Computed values

[r2SCAN + SOC] LaInS3 in Pnma (remark: The undoped crystal's own electrons and holes change the coefficient by 10 μV/K or more up to 10¹⁸ per cm³ at 900 K, and the second set's often at heavier doping and lower temperature too. Those values hang on the gap, and on giving electrons and holes the same relaxation time. r2SCAN usually makes a gap too narrow. HSE06 gives these bands a gap of 1.79 eV): carrier concentration n = p in the undoped material at 600 K = 4.8e+14 cm⁻³
[DFT-r2SCAN] Cs2RbNp2O7 in P2_1: shortest Np–O distance = 1.90 Å, shortest Rb–O distance = 3.04 Å, shortest Cs–O distance = 3.10 Å
[DFT-r2SCAN] La2ZnGe in P21/m: energy above hull (E_hull) = 50 meV per atom, energy of cohesion = 3.98 eV atom⁻¹, N(E_F) = 0.37 per eV per atom, bare electronic specific heat coefficient γ = 3.48 mJ/(mol K²)
[DFT-r2SCAN] CoIr in Pmmn: cobalt electric field gradient (EFG) asymmetry parameter = 0.00, electric field gradient V_zz at Ir = -1.23 ×10²¹ V/m², iridium electric field gradient (EFG) asymmetry parameter = 0.67
[r2SCAN + SOC] MnCo3 in P4/mmm: magnetocrystalline anisotropy constant = 0.056 MJ/m³, magnetic anisotropy energy (MAE) = 0.0040 meV per magnetic atom, magnetic anisotropy field H_K = 0.062 T, upper bound on (BH)_max = 109 kJ/m³
[HSE06 + SOC] palladinite (PdO), conduction electrons: peak relaxation-time-normalized power factor at 300 K = 5.7 ×10¹⁰ W/(m K² s), peak relaxation-time-normalized power factor at 600 K = 15 ×10¹⁰ W/(m K² s), peak relaxation-time-normalized power factor at 900 K = 29 ×10¹⁰ W/(m K² s)
[DFT-r2SCAN] Y2Ir2Cu in C2/c, Ir-193 Moessbauer spectrometry: quadrupole splitting (QS) at the Ir site = -5.82 mm/s, electric field gradient V_zz at Ir = -36.0 ×10²¹ V/m², iridium electric field gradient (EFG) asymmetry parameter = 0.55
[r2SCAN with HSE06 band edges] Ta2O5 in Cm, S on O's site, site 2a at 0.59 0 0.37, in the growth that favours it most (remark: further charges may be stable): energy of formation for net charge 0 with the electron chemical potential at the VBM = 0.10 eV
[DFT-r2SCAN] Ir2Ga13 in P-1, Ir-193 Moessbauer spectrometry: quadrupole splitting (QS) at the Ir site = 2.27 mm/s, electric field gradient V_zz at Ir = 14.0 ×10²¹ V/m², iridium electric field gradient (EFG) asymmetry parameter = 0.54
[r2SCAN+rVV10] BaN in C2/m, at a temperature of 300 K: heat-capacity-weighted relative anharmonic linewidth (% of phonon frequency) = 4.4
[DFT-r2SCAN] Zn4B6O12S in I-43m, at a temperature of 300 K: median v_g (heat carriers) = 4.2 km/s
[DFT-r2SCAN] CuAlSeS in Cc (remark: signs depend on the cell's orientation): second-order NLO tensor element d13 = -3.96 pm/V, second-order NLO tensor element d12 = -3.19 pm/V, second-order NLO tensor element d32 = -2.43 pm/V, second-order NLO tensor element d31 = 2.33 pm/V, second-order NLO tensor element d11 = -1.09 pm/V, second-order NLO tensor element d33 = -0.31 pm/V